Task: estimate the DFT-HSE06 result for SbCl5 [P63/mmc, no. 194].
Answer: electron complexity factor (HSE06) 1, HSE06 electron effective mass along the lightest direction 0.44 mₑ, largest principal electron effective mass (HSE06) 0.50 mₑ, minimum vertical separation between the two lowest conduction bands near the CBM (HSE06) 0.11 eV, assured Nv*K* for electrons (HSE06) 1 and assured electron density-of-states effective mass (HSE06) 0.47 mₑ

Task: estimate the DFT-HSE06 result for Cd2AuGaSe4 [Cm, no. 8].
Answer: electron complexity factor (HSE06) 1.2, HSE06 electron effective mass along the lightest direction 0.05 mₑ, largest principal electron effective mass (HSE06) 0.31 mₑ, minimum vertical separation between the two lowest conduction bands near the CBM (HSE06) 1.59 eV, assured Nv*K* for electrons (HSE06) 1.2 and assured electron density-of-states effective mass (HSE06) 0.11 mₑ

Q: What does DFT-HSE06 give for BaYCuTe3 [Cmcm, no. 63]?
A: The electron complexity factor (HSE06) is 1.2, the HSE06 electron effective mass along the lightest direction is 0.27 mₑ, the largest principal electron effective mass (HSE06) is 0.77 mₑ, the minimum vertical separation between the two lowest conduction bands near the CBM (HSE06) is 0.49 eV, the assured Nv*K* for electrons (HSE06) is 1.2 and the assured electron density-of-states effective mass (HSE06) is 0.51 mₑ.

Q: What does DFT-HSE06 give for BaSiTeO6 [P312, no. 149]?
A: The electron complexity factor (HSE06) is 1, the HSE06 electron effective mass along the lightest direction is 0.47 mₑ, the largest principal electron effective mass (HSE06) is 0.81 mₑ, the minimum vertical separation between the two lowest conduction bands near the CBM (HSE06) is 2.51 eV, the assured Nv*K* for electrons (HSE06) is 1 and the assured electron density-of-states effective mass (HSE06) is 0.55 mₑ.

Task: estimate the DFT-HSE06 result for SnF2 [P41212, no. 92].
Answer: electron complexity factor (HSE06) 2.7, HSE06 electron effective mass along the lightest direction 0.71 mₑ, largest principal electron effective mass (HSE06) 0.94 mₑ, minimum vertical separation between the two lowest conduction bands near the CBM (HSE06) 0.00 eV, assured Nv*K* for electrons (HSE06) 2.7 and assured electron density-of-states effective mass (HSE06) 1.65 mₑ

Q: What does DFT-HSE06 give for Zn2BeO3 [Imm2]?
A: The electron complexity factor (HSE06) is 1, the HSE06 electron effective mass along the lightest direction is 0.34 mₑ, the largest principal electron effective mass (HSE06) is 0.35 mₑ, the assured Nv*K* for electrons (HSE06) is 1, the assured electron density-of-states effective mass (HSE06) is 0.33 mₑ and the larger of the average electron and hole effective masses in HSE06 is 1.199 mₑ.

Q: What does DFT-HSE06 give for wolframite-type MnMoO4 [P2/c, no. 13] (remark: without spin-orbit coupling)?
A: The electron complexity factor (HSE06) is 1.3, the HSE06 electron effective mass along the lightest direction is 1.41 mₑ, the largest principal electron effective mass (HSE06) is 6.16 mₑ, the minimum vertical separation between the two lowest conduction bands near the CBM (HSE06) is 0.06 eV, the assured Nv*K* for electrons (HSE06) is 1.3 and the assured electron density-of-states effective mass (HSE06) is 3.00 mₑ.

Task: estimate the DFT-HSE06 result for In5P3S3 [Pmm2].
Answer: electron complexity factor (HSE06) 0.9, HSE06 electron effective mass along the lightest direction 0.15 mₑ, largest principal electron effective mass (HSE06) 0.18 mₑ, minimum vertical separation between the two lowest conduction bands near the CBM (HSE06) 1.1 eV, assured Nv*K* for electrons (HSE06) 0.9 and assured electron density-of-states effective mass (HSE06) 0.16 mₑ

Task: estimate the DFT-HSE06 result for thortveitite-type In2Ge2O7 [C2/m, no. 12].
Answer: electron complexity factor (HSE06) 1, HSE06 electron effective mass along the lightest direction 0.27 mₑ, largest principal electron effective mass (HSE06) 0.30 mₑ, assured Nv*K* for electrons (HSE06) 1, assured electron density-of-states effective mass (HSE06) 0.28 mₑ and min[E_CB2(k) − E_CB1(k)] for k near the CBM (HSE06, up to 5 eV) 4.61 eV

Q: What does DFT-HSE06 give for BaAg2SiS4 [I-42m]?
A: The electron complexity factor (HSE06) is 1, the HSE06 electron effective mass along the lightest direction is 0.23 mₑ, the largest principal electron effective mass (HSE06) is 0.37 mₑ, the minimum vertical separation between the two lowest conduction bands near the CBM (HSE06) is 1.53 eV, the assured Nv*K* for electrons (HSE06) is 1 and the assured electron density-of-states effective mass (HSE06) is 0.26 mₑ.

Task: estimate the DFT-HSE06 result for alpha-SnS [Pnma, no. 62].
Answer: electron complexity factor (HSE06) 2.2, HSE06 electron effective mass along the lightest direction 0.18 mₑ, largest principal electron effective mass (HSE06) 0.48 mₑ, minimum vertical separation between the two lowest conduction bands near the CBM (HSE06) 0.79 eV, assured Nv*K* for electrons (HSE06) 2.2 and assured electron density-of-states effective mass (HSE06) 0.42 mₑ

Task: estimate the DFT-HSE06 result for ZnSb2F8 [C2/m, no. 12].
Answer: electron complexity factor (HSE06) 3.2, HSE06 electron effective mass along the lightest direction 0.735 mₑ, largest principal electron effective mass (HSE06) 3.86 mₑ, minimum vertical separation between the two lowest conduction bands near the CBM (HSE06) 0.17 eV, assured Nv*K* for electrons (HSE06) 2.9 and assured electron density-of-states effective mass (HSE06) 2.46 mₑ

Q: What does DFT-HSE06 give for Ag2GaBSe4 [I-4]?
A: The electron complexity factor (HSE06) is 0.9, the HSE06 electron effective mass along the lightest direction is 0.15 mₑ, the largest principal electron effective mass (HSE06) is 0.15 mₑ, the minimum vertical separation between the two lowest conduction bands near the CBM (HSE06) is 0.94 eV, the assured Nv*K* for electrons (HSE06) is 0.9 and the assured electron density-of-states effective mass (HSE06) is 0.15 mₑ.

Q: What does DFT-HSE06 give for orthorhombic LaInO3?
A: The electron complexity factor (HSE06) is 1, the HSE06 electron effective mass along the lightest direction is 0.39 mₑ, the largest principal electron effective mass (HSE06) is 0.47 mₑ, the minimum vertical separation between the two lowest conduction bands near the CBM (HSE06) is 2.13 eV, the assured Nv*K* for electrons (HSE06) is 1 and the assured electron density-of-states effective mass (HSE06) is 0.44 mₑ.

Q: What does DFT-HSE06 give for HgGa4As4S [R3m, no. 160]?
A: The electron complexity factor (HSE06) is 0.9, the HSE06 electron effective mass along the lightest direction is 0.08 mₑ, the largest principal electron effective mass (HSE06) is 0.08 mₑ, the minimum vertical separation between the two lowest conduction bands near the CBM (HSE06) is 0.56 eV, the assured Nv*K* for electrons (HSE06) is 0.9 and the assured electron density-of-states effective mass (HSE06) is 0.07 mₑ.

Task: estimate the DFT-HSE06 result for Ag2InBS4 [I-4, no. 82].
Answer: electron complexity factor (HSE06) 0.9, HSE06 electron effective mass along the lightest direction 0.22 mₑ, largest principal electron effective mass (HSE06) 0.23 mₑ, minimum vertical separation between the two lowest conduction bands near the CBM (HSE06) 1.26 eV, assured Nv*K* for electrons (HSE06) 0.9 and assured electron density-of-states effective mass (HSE06) 0.22 mₑ